Computed values

formula & symmetry & case & method & computed VBM–CBM gap [eV] & expt. \\
\hline
diamond cubic Si (001) surface & Fd-3m, no. 227 & 6.8-Å-thick slab passivated with hydrogen & HSE & 2.41 & bulk Si (Fd-3m): band gap = 1.11 eV (300 K) \\